According to r²SCAN+rVV10, AuSbTe (P3m1, #156) has an E$_{form}$ of -0.08 eV per atom.

According to HSE, BiMgLaO (P4/nmm, #129) has an E$_{form}$ of -1.91 eV per atom.